Mn$_2$FeIr$_9$ in P4/mmm was studied in r2SCAN, where its shear modulus of elasticity equals 165 GPa, its E-modulus equals 416 GPa, its ν equals 0.26, its density equals 18.9 g/cm³, its K equals 292 GPa and its universal anisotropic index equals 0.50.
K$_4$AuO$_4$ in I4/m was studied in r2SCAN, where its effective mass of holes in the a–b plane equals 14 m_e and its hole effective mass along the c axis equals 1.7 m_e.
Ba₂AuN₂ in #15 was studied in r2SCAN, where its Fermi-level DOS including spin-orbit effects equals 0.49 per eV per atom.
Fe3NiP4 in Pm was studied in r2SCAN, where its elastic tensor component C$_{11}$ equals 327 GPa, its elastic tensor component C$_{12}$ equals 85.0 GPa, its elastic tensor component C$_{13}$ equals 88.5 GPa, its elastic tensor component C$_{22}$ equals 271 GPa, its elastic tensor component C$_{23}$ equals 98.2 GPa and its elastic tensor component C$_{33}$ equals 324 GPa.
Within r2SCAN, Sr(BF4)2 in P-3m1 is found to have a r²SCAN bandgap excluding SOC of 8.73 eV.
Within r2SCAN, HfTa$_2$Sb in Cmcm is found to have an unscreened intraband plasma energy of 3.25 eV, a smallest principal Drude plasma energy ħω_p of 1.68 eV, a lowest plasmon energy of 19.72 eV, a solar absorptivity of the opaque material of 45 %, a T$_{vis}$ of a 10 nm film of 26 % and a spectral width of the indefinite-permittivity range of 0.00 eV.
K2Cd3F8 in C2/m was studied in r2SCAN, where its energy separation ΔE to the next valence band equals 0.09 eV.
Within r2SCAN, ScMgAuGa in F-43m is found to have a ΔE$_f$ of -0.64 eV/atom.
Within r²SCAN+rVV10, TlY$_2$CuTe$_4$ in Cmcm is found to have a number of 6s electrons per thallium atom in filled states of 1.9, a centroid of the occupied Tl 6s PDOS (E$_{VBM}$ = 0) of -4.92 eV, a number of 6p electrons per thallium atom in filled states of 1.0, a number of 4d electrons per yttrium atom in filled states of 1.9, a number of 3d electrons per copper atom in filled states of 9.8 and a centroid of the occupied Cu 3d PDOS (E$_{VBM}$ = 0) of -2.20 eV.
Hf$_2$V$_3$Al in R-3m was studied in r2SCAN, where its shear modulus of elasticity equals 54.1 GPa, its E-modulus equals 140 GPa, its ν equals 0.29, its density equals 8.74 g/cm³, its K equals 111 GPa and its universal anisotropic index equals 0.66.
Nb$_6$RhZn in I4/mmm was studied in r2SCAN, where its real part of the dielectric function at 633 nm equals -5.0 and its imaginary dielectric function ε$_2$(633 nm) equals 31.
La$_6$CN$_2$ in C2/m was studied in r²SCAN+rVV10, where its local magnetic moment on C equals -0.05 μB.
K$_2$Al(IO$_3$)$_6$ in R-3 was studied in r2SCAN, where its total spin magnetic moment with spin-orbit coupling equals 0.84 μB per formula unit.
Within r2SCAN, Ca$_2$Au$_5$Al$_2$ in P4/mmm is found to have a number of 5d electrons per gold atom in filled states of 9.7, a mean energy of the filled gold 5d states measured from the Fermi level of -4.96 eV, a number of 3p electrons per aluminum atom in filled states of 2.7 and a mean energy of the filled aluminum 3p states measured from the Fermi level of -3.38 eV.
BaPdGa3 in Cmcm was studied in r2SCAN, where its electric field gradient V$_{zz}$ at Ba equals 2.59 ×10²¹ V/m², its η$_Q$(Ba) equals 0.14, its magnitude of C$_Q$(Ba) equals 14.8 MHz, its highest pure quadrupole resonance frequency of barium equals 7.41 MHz, its electric field gradient V$_{zz}$ at Pd equals 5.16 ×10²¹ V/m² and its η$_Q$(Pd) equals 0.33.
Within r2SCAN, CaScGa in P4/nmm is found to have a magnitude of C$_Q$(Sc) of 14.3 MHz, a highest pure quadrupole resonance frequency of scandium of 3.07 MHz, an electric field gradient V$_{zz}$ at Ga of 6.21 ×10²¹ V/m², a η$_Q$(Ga) of 0.00, a magnitude of C$_Q$(Ga) of 25.7 MHz and a highest pure quadrupole resonance frequency of gallium of 12.8 MHz.
Within r2SCAN, U4Re7Si6 in Im-3m is found to have a number of 3p electrons per silicon atom in filled states of 2.6 and a mean energy of the filled silicon 3p states measured from the Fermi level of -3.45 eV.
Y$_3$ZnSi$_3$ in Imm2 was studied in r2SCAN, where its plasma frequency ω$_p$ equals 2.80 eV, its rms electron group velocity at E$_F$ equals 3.89 ×10⁵ m/s, its resistivity–mean free path product (ρλ) equals 25.5 ×10⁻¹⁶ Ω m², its min. plasma freq. equals 2.36 eV, its plasma frequency along the direction where it is highest equals 3.44 eV and its ρλ along the most favorable axis equals 17.8 ×10⁻¹⁶ Ω m².
CaPd$_7$ in Fm-3m was studied in r2SCAN (remark: metallic, and in good metals electrons carry most of the heat), where its κ$_{el}$ at 300 K from the Wiedemann–Franz relation equals 45 W m⁻¹ K⁻¹, its B/G equals 3.57, its longitudinal sound velocity equals 4.41 km/s, its transverse sound velocity equals 1.99 km/s, its average sound speed v$_{avg}$ equals 2.24 km/s, its Debye temperature T$_D$ equals 266 K and its minimum lattice contribution to the thermal conductivity equals 0.74 W m⁻¹ K⁻¹.
Within r²SCAN+rVV10, Tl$_2$U$_2$HfSe$_6$ in C2/m is found to have a local magnetic moment on U of 2.56 μB and a local magnetic moment on Hf of 0.12 μB.
La$_3$OS$_3$ in Pnma was studied in r2SCAN, where its volume equals 23.2 Å3/atom.
RaNb$_2$O$_6$ in P2$_1$/c was studied in r²SCAN shifted to the HSE06 gap, where its long-wavelength limit of the optical refractive index n$_∞$ equals 2.13, its high-frequency relative permittivity equals 4.55, its real refractive index (589 nm) equals 2.19, its long-wavelength birefringence equals 0.076, its birefringence (λ = 589 nm) equals 0.092 and its Abbe number V$_d$ equals 27.
Within r²SCAN shifted to the HSE06 gap + SOC, RbBiZnF$_6$ in P-31c is found to have a direct absorption edge (α = 1 μm⁻¹) of 5.52 eV, a calculated onset–gap separation (E$_{onset}$ − E$_{gap}$) of 0.18 eV, a direct absorption edge (α = 10 μm⁻¹) of 5.52 eV, a direct-transition absorption coefficient α(589 nm) of 0.00 per μm and a photovoltaic efficiency limit of a 0.5 μm film from direct optical transitions of 0.0 %.
Within r²SCAN shifted to the HSE06 gap + SOC, FrPbF$_3$ in R3c is found to have a direct absorption edge (α = 1 μm⁻¹) of 3.45 eV, a calculated onset–gap separation (E$_{onset}$ − E$_{gap}$) of 0.03 eV, a direct absorption edge (α = 10 μm⁻¹) of 4.83 eV, a direct-transition absorption coefficient α(589 nm) of 0.00 per μm and a photovoltaic efficiency limit of a 0.5 μm film from direct optical transitions of 1.3 %.
Within r2SCAN, TaCoIr in P6$_3$/mmc is found to have a ρλ figure of merit along the worst transport axis of 24.0 ×10⁻¹⁶ Ω m².
Ba3GaSb3 in Pnma was studied in r²SCAN+rVV10, where its electron effective mass along b equals 0.40 m_e, its m$_e$*[100] equals 0.47 m_e and its effective mass of electrons along the crystallographic c axis equals 2.8 m_e.
Within r2SCAN, Hf$_6$CO in C2/m is found to have an unscreened intraband plasma energy of 3.09 eV, a smallest principal Drude plasma energy ħω_p of 2.44 eV, a lowest plasmon energy of 17.50 eV, a solar absorptivity of the opaque material of 45 %, a T$_{vis}$ of a 10 nm film of 24 % and a spectral width of the indefinite-permittivity range of 0.00 eV.
Within r2SCAN, CaLa$_2$Au$_2$ in P4/mbm is found to have an average volume of calcium atoms by Bader partitioning of 19.8 Å^3, an average volume of lanthanum atoms by Bader partitioning of 25.9 Å^3 and an average volume of gold atoms by Bader partitioning of 36.0 Å^3.
Within r²SCAN+rVV10, the 121Sb Mössbauer spectrum of Ba3Cd2Sb4 in C2/m is found to have a mean IS (vs. InSb) of 0.43 mm/s.
Within r2SCAN, Y$_3$Mg$_3$Pt$_2$Au in P-62m is found to have an elastic tensor component C$_{11}$ of 111 GPa, an elastic tensor component C$_{12}$ of 70.2 GPa, an elastic tensor component C$_{13}$ of 77.7 GPa, an elastic tensor component C$_{33}$ of 105 GPa and an elastic tensor component C$_{44}$ of 31.9 GPa.
Within r2SCAN, Ca2Rh3Si in R-3m is found to have a Ca-3d N(E$_F$) per eV per Ca atom of 0.14, a Rh-4d N(E$_F$) per eV per Rh atom of 0.51 and a Si-3p N(E$_F$) per eV per Si atom of 0.35.
Within r2SCAN, Sr$_2$InRhO$_6$ in P2$_1$/c is found to have a number of 5s electrons per indium atom in filled states of 0.5, a centroid of the occupied In 5s PDOS (E$_{VBM}$ = 0) of -6.21 eV, a number of 5p electrons per indium atom in filled states of 0.7, a centroid of the occupied In 5p PDOS (E$_{VBM}$ = 0) of -4.12 eV, a number of 4d electrons per rhodium atom in filled states of 6.6 and a centroid of the occupied Rh 4d PDOS (E$_{VBM}$ = 0) of -4.28 eV.